Calculated properties

Crystal	Case	Theory	Remark	Segregation energy from the film's middle (negative if favorable) [eV per Nb]
unsupported (001) nanosheet comprising 6 cationic layers of orthorhombic Pca21-HfO<sub>2</sub>	polar c axis, 1 × 2 in-plane cell, 2 OH⁻/H⁺ pairs (OH⁻ added to the positive face, H⁺ to the negative face), Nb_Hf and N_O co-doping at 1 and 1 per 52 Å² cell, dopants at the negative face in its outermost cation layer	r2SCAN on r2SCAN+rVV10 geometries	the same calculation in r2SCAN+rVV10 missed its lab check	-1.393